Calculated properties

a-InGaZnO (In:Ga:Zn = 2:1:1), O atom (bonded to 3 In and 1 Zn; 3.27 Å from the defect) at an O vacancy with one H 2.9 Å away (charge -1; as H on metal; the missing O was bonded to 2 In, 1 Ga and 1 Zn; the metals nearest to the vacant site are Ga at 1.6 Å, In at 1.9 Å, Zn at 2.3 Å, In at 2.3 Å and Zn at 3.0 Å) | LAK on r²SCAN geometries (remark: such values missed their lab check; a learned potential made the glass; it may ionize in a larger cell; metals trap two of the electrons, and in HSE06 such forms are almost never as stable as charge +1) | quadrupole coupling C_Q of ¹⁷O 0.92 MHz